DFT results

Task: estimate the r²SCAN+rVV10 result for RbY2Te3 (space group P63/mmc).
Answer: formation enthalpy -1.61 eV atom⁻¹

Task: estimate the r²SCAN result for ThHfN2Te (space group Pmmm).
Answer: net spin moment 0.00 μB per atom

Q: What does r²SCAN+rVV10 give for Li4BeAl6SiO8N4 (space group Pmn2_1)?
A: The B_0 is 137 GPa.

Task: estimate the r²SCAN+U result for Fe2VO4(AsO4) (space group Amm2).
Answer: formation enthalpy -1.80 eV atom⁻¹